{"compound": "Ca2InSi2", "space_group": "Cmmm", "method": "r2SCAN", "ε_2^inter(0.5 eV)": 24, "ε_2^inter(0.75 eV)": 11, "ε_2^inter(1 eV)": 11, "ε_2^inter(1.25 eV)": 17, "ε_2^inter(1.5 eV)": 19, "ε_2^inter(2 eV)": 17}
{"compound": "NaTl2PuI6", "space_group": "R3", "method": "r2SCAN+U", "m(Pu) [Bohr magnetons]": 4.93}
{"compound": "NdCo2P2", "space_group": "I4/mmm", "method": "r2SCAN", "ε_2^inter(0.5 eV)": 27, "ε_2^inter(0.75 eV)": 31, "ε_2^inter(1 eV)": 26, "ε_2^inter(1.25 eV)": 22, "ε_2^inter(1.5 eV)": 19, "ε_2^inter(2 eV)": 12}
{"compound": "Mn2Fe5Al", "space_group": "I4/mmm", "method": "r2SCAN", "3d-projected electron count per Mn site in the occupied bands": 5.6, "manganese 3d band centre (filled states only, Fermi level at zero) [eV]": -3.28, "3d-projected electron count per Fe site in the occupied bands": 6.8, "iron 3d band centre (filled states only, Fermi level at zero) [eV]": -2.69, "3p-projected electron count per Al site in the occupied bands": 2.7, "aluminum 3p band centre (filled states only, Fermi level at zero) [eV]": -3.87}
{"compound": "Sc2Mn2Fe15", "space_group": "R-3m", "method": "r2SCAN", "enthalpy of formation [eV atom⁻¹]": 0.03}
{"compound": "BaPt4Zn6", "space_group": "P-6m2", "method": "r2SCAN", "Ba 5d partial density of states at the Fermi level per eV per Ba atom": 0.55, "Pt 5d partial density of states at the Fermi level per eV per Pt atom": 0.20, "Zn 3d partial density of states at the Fermi level per eV per Zn atom": 0.009}
{"compound": "Nb2VGa2", "space_group": "P4/mbm", "method": "r2SCAN", "net magnetization [μB per atom]": 0.06}
{"compound": "RaNpS3", "space_group": "Pnma", "method": "r2SCAN+rVV10", "Np spin moment magnitude (with SOC) [Bohr magnetons]": 2.73, "net spin magnetic moment including spin–orbit interaction [μB per formula unit]": 2.87}